According to HISS, an O vacancy with 2 N in place of 2 O beside it near the interface of monoclinic HfO2(001) on amorphous SiO2 (m-HfO₂ side of interface 1, defect-interface separation 0.2 Å) (remark: one site in one model; shallow levels aren't counted; involves a charge at which two N have bonded as N2 or its anion; the defect moves or rebonds away from this site; includes a wider rearrangement of the stack; its depth differs with its charge) has a favoured charge state with the Fermi level at the valence band edge of monoclinic HfO₂ of 6 e and a lowest-energy charge state with EF at the CBM of monoclinic HfO₂ of -2 e.